Computed values

Ca$_{3}$SbBO$_{3}$ (space group P6$_{3}$/mmc, No. 194) was studied in DD-r2SCANH with spin-orbit coupling, where its DD-r2SCANH minimum direct gap minus fundamental gap equals 0.42 eV.

AlScB$_{3}$ (space group Cmcm, No. 63) was studied in DFT (r2SCAN), where its r²SCAN fraction of the positive part of CTE(300 K) compensated by modes with γ$_{i}$ < 0 equals 0.00 %, its direction-averaged CLTE at 300 K (full QHA with r2SCAN) equals 7.6 10⁻⁶/K and its mean thermal pressure coefficient over 300–1000 K (r2SCAN) equals 5.19 MPa/K.

Within DFT (r2SCAN), GaPtSr$_{2}$ (space group Amm2, No. 38) is found to have a net magnetization of 0.00 μ_B/atom.

Within DFT (r2SCAN), CaGeF6 (space group R-3) is found to have a cell volume per atom of 14.3 Å³ per atom.